Simulation summary

Calculations on a (100)-oriented surface of tetragonal ZrSiTe (zirconium silicon telluride) (space group P4/nmm, No. 129) (3.7 Å thick film) with GGA-PBEsol yield a vacuum work function of 4.51 eV.
Calculations on a (100)-oriented orthorhombic Ge$_3$Si$_2$C surface (space group Imm2, No. 44) (7.2 Å thick film) with GGA-PBE yield a vacuum work function of 4.63 eV.
Calculations on a (100)-oriented monoclinic ordered Mg$_{0.6}$Zn$_{0.4}$O surface (space group C2/m, No. 12) (8.6 Å thick film) with LDA yield a vacuum work function of 5.08 eV.
Calculations on a (001)-oriented MnP-type zirconium monotelluride surface (7.0 Å thick film) with GGA-PBE yield a vacuum work function of 3.85 eV.
With r²SCAN, we obtain for a Br$_{\mathrm{Te}}$ center in a sheet of MoSTe (site fraction 1/12) (remark: doubtful) a vacuum work function of 4.88 eV.
Calculations on an ultrathin sheet of trigonal HfSTe (space group P3m1, No. 156) (2L) with LDA (remark: doubtful) yield a vacuum work function of 5.10 eV.
Calculations on a (001)-oriented orthorhombic NbW$_2$Si$_6$ surface (space group Fmmm, No. 69) (13.7 Å thick film) with GGA-PBE yield a vacuum work function of 4.54 eV.
Calculations on a (100)-oriented orthorhombic TaW surface (space group Cmmm, No. 65) (11.3 Å thick film) with vdW-DF yield a vacuum work function of 3.46 eV.
Calculations on a (110)-oriented tetragonal AgNiCuAl surface (space group P4mm, No. 99) (6.2 Å thick film) with GGA-PBEsol yield a vacuum work function of 4.63 eV.
Calculations on a (100)-oriented tetragonal LaAgAl$_3$ surface (space group I4mm, No. 107) (10.9 Å thick film) with LDA yield a vacuum work function of 4.13 eV.
With GGA-PBE, we obtain for a (010)-oriented orthorhombic HfZrTiN$_3$ surface (space group Imm2, No. 44) (4.5 Å thick film) a vacuum work function of 2.70 eV.
Calculations on a thin (10-10)-oriented layer of RuAl$_2$ (roughly 15 Å in thickness, a {211} face of the cubic parent, outermost aluminum substituted with magnesium) with revPBE yield a vacuum work function of 3.18 eV.
Calculations on a thin (110)-oriented layer of TiFe (thickness ≈ 8 Å, Os substituted for the outermost Fe) with LDA yield a vacuum work function of 5.10 eV.
With revPBE, we obtain for a (001)-oriented C49-titanium disilicide surface (3.6 Å thick film) a vacuum work function of 4.21 eV. In experiments on TiSi2 (Fddd), the work function is 3.95 eV.
Calculations on a (010)-oriented monoclinic ordered PbS$_{0.5}$Se$_{0.5}$ surface (space group C2/m, No. 12) (6.3 Å thick film) with LDA yield a vacuum work function of 4.46 eV.
With r²SCAN+rVV10, we obtain for the (100) surface of AuIn4 (space group C2/m) (12.3 Å film) a vacuum work function of 4.21 eV.